Simulation summary

r2SCAN+U gives monoclinic iron vanadium oxide (Fe2VO5) [C2/c, #15] a largest altermagnetic splitting of 0.45 eV, a mean altermagnetic splitting of 0.162 eV and a lead of the best altermagnetic order over the best other of 19.5 meV per magnetic atom.